First-principles data

compound & space group & system & theory & result \\
\hline
CsLuS$_{2}$ & #166 & - & r2SCAN+rVV10 & one-dimensional rms displacement of Cs atoms at 0 K 0.045 angstrom; one-dimensional rms displacement of Lu atoms at 0 K 0.034 angstrom; one-dimensional rms displacement of S atoms at 0 K 0.051 angstrom \\
As$_{4}$CoF$_{18}$ & #14 & - & r2SCAN+U+rVV10 and HSE06 & position of the strongest infrared absorption band 518 cm-1; maximum IR mode intensity 554 km/mol; total integrated IR intensity 5068 km/mol; highest polar LO phonon frequency 780 cm-1 \\
BaAs2O6 & P-31m & holes & r2SCAN + spin-orbit coupling & S (600 K, doping 1e+18 cm⁻³) 847 μV/K; S (600 K, doping 1e+19 cm⁻³) 649 μV/K; S (600 K, doping 1e+20 cm⁻³) 450 μV/K; S (600 K, doping 1e+21 cm⁻³) 252 μV/K \\
In2TeSe2 & I41md & - & r2SCAN+rVV10 & lattice vibrational free energy at 50 K 21 meV/atom; lattice vibrational free energy at 100 K 13 meV/atom; lattice vibrational free energy at 200 K -16 meV/atom; lattice vibrational free energy at 298 K -56 meV/atom; lattice vibrational free energy at 600 K -224 meV/atom; lattice vibrational free energy at 1000 K -506 meV/atom \\